DD-RSH-CAM predicts that a Na atom occupying an Al lattice site in ordered AlSb0.75As0.25 in No. 215 (ordered phase of the alloy) has a nearest-neighbour Na–As distance, charge state 0 of 2.66 angstrom, a distance of the Na atom from the lattice site, charge 0 of 0.30 angstrom, a nearest-neighbour Na–As distance, charge state -1 of 2.66 angstrom and a distance of the Na atom from the lattice site, charge -1 of 0.45 angstrom.